DFT results

With MACE-MPA-0 (machine-learned potential), we obtain for a neutral missing Co atom (v_{Co}) (next to 4 Ag, 4 Co and 4 Nb) in Ti-Nb-Co-Ag compound TiNbCo4Ag2 (space group No. 115) (supercell size: 32 atoms, reference: pure elements) a formation energy of 1.4 eV.